DFT results

- AgGaP2Se6 [P-31c], Sn at the Ga position, 1 in every 4 substituted: rev-vdW-DF2 energy of substitution 0.45 eV
- Ba2Ag3Al4Sn [C222], In at the Al position (site 3 of 3), 1 in every 12 substituted: MS1 (remark: doubtful: it includes the strain energy of another functional's geometry) energy of substitution -0.27 eV
- epsilon-CoSi, Hf at the Co position, 1 in every 16 substituted: r²SCAN energy of substitution 3.11 eV
- ScGa3Al3N7 [Cm], C at the N position (site 3 of 7), 1 in every 21 substituted: r²SCAN+D3(BJ) (remark: doubtful: it includes the strain energy of another functional's geometry) energy of substitution 4.54 eV
- Ru2CoCu2Al5 [P4mm], Fe substituting for Co, 1 in 4: r²SCAN (remark: doubtful) energy of substitution 0.71 eV
- MnAl5 [P2_1/m], Pb at the Al position (site 4 of 4), 1 in every 30 substituted: MACE-MPA-0 (machine-learned potential) energy of substitution 1.53 eV
- CaPd4P2 [P4_2/mnm], Sc at the Ca position, 1 in every 4 substituted: GGA-PBEsol energy of substitution 0.06 eV
- PdHgRh2O6 [Cmmm], N at the O position (2-fold site), 1 in every 18 substituted: MACE-MPA-0 (machine-learned potential) energy of substitution 3.24 eV
- BaPbHf2O6 [Amm2], Zr at the Hf position, 1 in every 6 substituted: GGA-PBEsol energy of substitution 0.22 eV
- MAX-phase Zr2InN, P at the N position, 1 in every 8 substituted: r²SCAN energy of substitution 1.78 eV
- Yb2MnSe4 [I4_1/amd], Cr at the Mn position, 1 in every 4 substituted: AM05 (remark: doubtful: it includes the strain energy of another functional's geometry) energy of substitution 1.30 eV
- r-BN [R3m], Si substituting for N, 1 in 32: r²SCAN+rVV10 energy of substitution 9.11 eV
- AgCN4H4 [P-1], Pt at the Ag position, 1 in every 4 substituted: rVV10 (remark: doubtful: the cell isn't fully relaxed) energy of substitution 1.32 eV
- TiTa2B4 [Immm], Nb at the Ta position, 1 in every 10 substituted: HSE energy of substitution 0.02 eV
- K2Mo3As3 [P-6m2], vanadium at the Mo position (site 2 of 2), 1 in every 12 substituted: HSE energy of substitution -0.42 eV
- L11 PtCu [R-3m], Ag at the Pt position, 1 in every 16 substituted: SG4 energy of substitution 0.72 eV